Computed values

TiMo2NbO8 (Immm) by GGA-PBEsol → volumetric mass density 5.804 g/cm3, nearest-neighbor distance averaged over all atoms 1.975 angstrom, unit cell dimension a 5.753 angstrom, lattice constant b 6.698 angstrom, c 6.840 angstrom, average of the 6 shortest interatomic distances from the Mo site 2.022 angstrom